DFT results

- rhombohedral Bi2RuFeO6 (space group R3), +1.6% uniaxial strain along [0001], other dimensions held: CHGNet 0.3.0 (machine-learned potential) strain energy Es 0.693 meV/atom, uniaxial stress (tension positive) 1.038 GPa
- tetragonal HgSb3 (space group I4/mmm): vdW-DF-cx formation energy 0.14 eV per atom
- cubic LiMg2Ag (space group Fm-3m): PW91 cell volume per atom 18.6 A^3/atom
- A15 Nb3Sb: GGA-PBE (remark: doubtful) DOS near EF (about ±0.2 eV) 0.486 states/eV per atom
- MgZnHgTe3 (space group C222): GGA-PBEsol mh* (harmonic average over directions) 0.172 mₑ, energy relative to the Imm2 ordering -0.298 meV/atom
- monoclinic NaAuH2O2 (space group Pm): SevenNet-l3i5 (machine-learned potential) (remark: doubtful: it relaxed to a cell whose proportions differ from the given one's by over 8%) cell volume per atom 12.6 A^3/atom
- tetragonal RuFe2Co (space group P4/mmm): SevenNet-0 (machine-learned potential) (remark: doubtful: it relaxed to a cell whose proportions differ from the given one's by over 8%) G_VRH 41.85 GPa, Young's modulus (Voigt–Reuss–Hill average) 116.7 GPa, elastic modulus C11 238.8 GPa, elastic modulus C12 207.1 GPa, elastic modulus C13 167.3 GPa, elastic modulus C33 176.8 GPa
- trigonal ordered HgS0.5Se0.5 (space group P3m1): BLYP formation energy -0.33 eV per atom